Simulation summary

Q: What does r2SCAN give for Sc3RhC4 (Immm, no. 71)?
A: The bulk elastic modulus is 190 GPa.

Task: estimate the r2SCAN+rVV10 result for C14H14CoO7 (C2/c, no. 15).
Answer: electron effective mass m_n* (density of states) 10 m_e, effective density of states in the conduction band at room temperature 8.3e+20 cm^-3, spacing of the two lowest conduction bands in the spin channel of the CBM 0.01 eV, effective mass of a hole (m*_h) 9.6 m_e, hole DOS effective mass 5.0 m_e and N_v at room temperature 2.8e+20 cm^-3

Task: estimate the r2SCAN+rVV10 shifted to the HSE06 gap result for Pb2ScPaS6 (R3, no. 146).
Answer: n_o(589 nm) 3.09 and refractive index along the c axis at 589 nm 2.95

Task: estimate the r2SCAN result for La2Ru2In (C2/c, no. 15).
Answer: average Bader volume of La 23.1 Å³, average Bader volume of Ru 24.3 Å³ and average Bader volume of In 24.4 Å³